Q: What does r²SCAN+rVV10 give for Cu3InTiTe4 (P21/m)?
A: The titanium 3d band centre (filled states only, valence band top at zero) is -2.09 eV, the tellurium 5s occupation number per atom is 1.8, the tellurium 5s band centre (filled states only, valence band top at zero) is -11.53 eV, the tellurium 5p occupation number per atom is 4.5 and the tellurium 5p band centre (filled states only, valence band top at zero) is -3.08 eV.

Task: estimate the r²SCAN+rVV10 result for Ba2AgPaS5 (Cmc21).
Answer: protactinium 5f band centre (filled states only, valence band top at zero) -1.84 eV, sulfur 3p occupation number per atom 4.8 and sulfur 3p band centre (filled states only, valence band top at zero) -2.36 eV

Task: estimate the r²SCAN+rVV10 result for TlPdH2Cl8 (P-1).
Answer: hydrogen 1s band centre (filled states only, valence band top at zero) -5.98 eV, chlorine 3p occupation number per atom 5.3 and chlorine 3p band centre (filled states only, valence band top at zero) -2.51 eV

Task: estimate the r²SCAN+rVV10 result for In2ThSnTe4 (P2/m).
Answer: tellurium 5p band centre (filled states only, valence band top at zero) -3.02 eV

Task: estimate the r²SCAN+rVV10 result for CsTl2BiI6 (R3).
Answer: bismuth 6s band centre (filled states only, valence band top at zero) -10.53 eV, bismuth 6p occupation number per atom 2.3, iodine 5p occupation number per atom 5.3 and iodine 5p band centre (filled states only, valence band top at zero) -1.57 eV

Q: What does r²SCAN+rVV10 give for SrAgBiS3 (P21/m)?
A: The sulfur 3p band centre (filled states only, valence band top at zero) is -2.48 eV.

Q: What does r²SCAN+U give for AgCuScCl6 (C2/c)?
A: The chlorine 3p band centre (filled states only, valence band top at zero) is -2.61 eV.

Task: estimate the r²SCAN+rVV10 result for AuTeBr8 (P-1).
Answer: bromine 4p band centre (filled states only, valence band top at zero) -1.89 eV